| Compound | System | Functional | Remark | log10 of the reactive uptake coefficient at 300 °C, excluding site blocking by the layer |
|---|---|---|---|---|
| CH3CH2OH* → CH2CH2OH* + H* step on an Ru(0001) slab with 1.9 chd per nm² already adsorbed | 1.59 nm² cell, chd: 1,3-cyclohexadiene | harmonic transition-state theory on RPBE//rev-vdW-DF2 | any barrier to entering the layer is left out | -15.7 |
| reaction MoH2Cp2* → MoH2(cyclo[CCHCHCHCH])(Cp)* + H* on Mo(110) precovered with 6.8 O per nm² | in-plane cell area 1.75 nm² | harmonic transition-state theory on rev-vdW-DF2 | this method missed its lab check on clean surfaces' barriers; may be too fast, as any rise to the separated fragments isn't counted | 0.0 |
| reaction Rh(cod)(Cp)* → Rh(cyclo[CH2CH2CHCHCH2CHCHCH])(Cp)* + H* on Rh(211) precovered with 11.2 H per nm² | 1.78 nm² cell, cod: 1,5-cyclooctadiene | harmonic transition-state theory on rev-vdW-DF2 | this method missed its lab check on clean surfaces' barriers; the barrier may be too high, as the path starts above the reactants' lowest state; may be too fast, as any rise to the separated fragments isn't counted | 0.0 |
| the reaction Ir(acac)3* → Ir(acac)2* + acac* on Ir(111) precovered with 3.1 C2H5 per nm² | 1.61 nm² cell, acac: acetylacetonate | harmonic transition-state theory on optB88-vdW//rev-vdW-DF2 | the same calculation in rev-vdW-DF2 missed its lab check on clean surfaces' barriers; any barrier to entering the layer is left out; DFT didn't follow the whole path; may be too fast, as any rise to the separated fragments isn't counted | -10.3 |